Calculated properties

[MACE-MPA-0 (machine-learned potential)] TiTaRu2 [P4/mmm], neutral Ta-on-Ru antisite, 32-atom cell, from the pure elements: defect formation enthalpy ΔHf = 0.92 eV
[DFT-PBEsol] ordered Sr0.5Ca0.5O [P-6m2], (11-20) surface, 8.5 Å film: calculated bandgap = 1.07 eV
[HSE06@PBE] InGa2N3 [P3m1], Al substitutional on In (site 2 of 2), 1 in 6: calculated maximum bandgap in the neighbourhood of the Fermi energy = 1.672 eV, calculated E_gap (HOMO-LUMO) = 1.672 eV
[vdW-DF-cx] L12 Fe3Pt [Pm-3m], (111) surface, 8.6 Å film: WF = 4.68 eV